HSE run on BN (F-43m), O on N's site next to Si on B's site, charge +1, spin 1/2, about Cs symmetry, nucleus: B with 4 N at 1.53 to 1.57 Å, 2.51 Å from the atom with the most spin, mean of 2 alike (remark: this charge is never the stable one; in a test radical the isotropic part was over 25% off the all-electron value) finished: ¹¹B Fermi contact term A_iso = 11.4 MHz, b(¹¹B) (A∥ = a + 2b) = 0.95 MHz